{"compound": "missing O atom near the interface of noncrystalline Al₂O₃ with the β-Ga₂O₃(2̄01) surface", "system": "3.4 Å into the amorphous Al2O3 from interface 2, at a site bonded to 3 Al", "method": "TASK", "remark": "one site in one model; a metastable level in HSE06; the same calculation in HSE06 missed its lab check", "transition level above valence band of β-Ga2O3 (+1/0) [eV]": 3.00}